DFT results

Cl-covered Si₀.₅Ge₀.₅(100) surface (2×1, 1 Cl on each dimer atom), etch step (*Ge)(*Si)SiCl2 + HCl(g) → (*Ge)SiCl3 + *SiH (HCl breaking the Si-Si back bond; once the site has reacted with 1 HCl), cell area 1.22 nm² | rev-vdW-DF2//r²SCAN+rVV10 (remark: not checked against measurements; includes the strain of a crowded layer; one random arrangement of the alloy; other bonds change too) | ΔE (separated reactants → product): -0.68 eV
Al₂O₃-on-In₀.₅Ga₀.₅As heterostructure with (110) substrate orientation, Al atom (bonded to 4 O at 1.79 to 1.89 Å and 1 F at 1.83 Å; bonded to the added F; 1.4 Å into the amorphous Al2O3 from the interface) at a Ga dangling bond (backed by three As) with added F (charge 0; 0.6 Å into the In0.5Ga0.5As from the interface) in a stack | hybrid DFT (HSE06) (remark: one small model of the interface; the alloy is an ordered stand-in) | aluminum partial atomic charge (IAO scheme, ground state): 1.36 e